DFT results

crystal & space group & case & method & remark & result \\
\hline
Sc4TiIn5 & P4/mmm & (101) surface, 9.3 Å film & DFT-PBEsol & doubtful: two programs disagree under PBEsol & magnetic moment 0.00 μB per atom \\
trigonal Hf$_{3}$W$_{3}$C$_{4}$Si$_{2}$ & #156 & - & DFT-PBEsol & - & density of states within about 0.4 eV of the Fermi level 0.425 states/eV per atom \\
orthorhombic Pd$_{3}$Pt$_{2}$Ag$_{3}$ & #38 & - & DFT (r2SCAN) & - & volume 15.7 Å³ per atom \\
monoclinic YPd$_{4}$Ga$_{8}$ & #12 & neutral Vac$_{\mathrm{Ga}}$ (14-fold site), 26-atom supercell & DFT (r2SCAN) & - & density of states within about 0.4 eV of the Fermi level 0.353 states/eV per atom \\
Li4UO5 & I4/m & - & hybrid DFT (HSE06) & - & volume 9.9 Å³ per atom \\
HfTi2TaN4 & P3m1 & - & PET-MAD-S 1.6 (machine-learned potential) & - & bulk modulus 247 GPa \\
Mg2Cd2S3Te & P3m1 & - & hybrid DFT (HSE06) & - & volume 26.4 Å³ per atom \\
rhombohedral Zr$_{2}$VSe$_{6}$ & #148 & - & HSE12s & - & computed band gap 0.00 eV \\
tetragonal LaHfRh$_{2}$ & #123 & neutral La$_{\mathrm{Hf}}$, 32-atom supercell & DFT-PBEsol & - & density of states within about 0.4 eV of the Fermi level 0.768 states/eV per atom \\
Ag4Sn2Se5 & R-3m & - & hybrid DFT (HSE06) & - & computed band gap 0.00 eV \\
Ge3O4 & Pbam & (010) surface, 16.7 Å film & r²SCAN+rVV10 & - & surface energy 0.62 J/m² \\
Pb2SnSTe2 & P3m1 & (11-20) surface, 4.4 Å film & PET-OMat-S (machine-learned potential) & - & surface energy 0.14 J/m² \\
Hf5Ga & Cmmm & Pb substituting for Ga, 1 in 6 & MACE-MPA-0 (machine-learned potential) & - & substitution energy 0.83 eV \\
Cs2BaI4 & C2/m & (010) surface, 12.7 Å film & HISS & - & electron affinity 1.88 eV \\
hexagonal MnFe & #187 & - & DFT-PBEsol & - & volume 10.0 Å³ per atom \\
monoclinic YSc$_{2}$AlInN$_{5}$ & #12 & - & DFT-PBEsol & - & formation energy -1.36 eV per atom \\